## Co$_{2}$FePd [P4/nmm, No. 129]
PET-OMat-S (machine-learned potential) results
shear modulus (VRH average): 65.42 GPa
Hill-averaged Young's modulus: 174.1 GPa
C$_{11}$: 225.1 GPa
C$_{12}$: 131.7 GPa
C$_{13}$: 154.9 GPa
C$_{33}$: 208.7 GPa

## Nb3Co2Cu [P4/mmm]
MACE-MPA-0 (machine-learned potential) results
ΔE$_{f}$: -0.03 eV atom⁻¹

## Ni$_{2}$Np [R$\bar{3}$m, No. 166], +1.5% strain along [0001], no Poisson relaxation
GGA-PBEsol results
remark: doubtful: the result may have an error that comes from the set-up or the analysis
highest spin moment of any atom: 3.012 Bohr magnetons

## Ag$_{3}$Pt$_{4}$Sn [I4/mmm, No. 139]
r²SCAN results
589 nm reflectivity: 58.02 %
n(589 nm): 2.407
Im(ñ) at 589 nm: 3.365
Im(ñ) at 193 nm: 1.674

## Al6Se5S [P3m1]
HSE06+D3 results
volume per atom: 24.7 Å3/atom

## I$_{2}$OSe [Pmmn, No. 59]
rev-vdW-DF2 results
shear modulus (VRH average): 9.84 GPa
Hill-averaged Young's modulus: 24.52 GPa
ν$_{VRH}$: 0.246

## CrH$_{6}$Na$_{3}$ [C2/m, No. 12], under biaxial strain of -1.5% in the (001) plane
mBJ results
optical absorption threshold at 10 per micron: 5.252 eV
589 nm reflectivity: 5.821 %
n(589 nm): 1.636
Im(ñ) at 589 nm: 0.000
n(193 nm): 2.341
Im(ñ) at 193 nm: 1.272

## CaAgBi2 [P4/nmm]
HSE12 results
volume per atom: 27.2 Å3/atom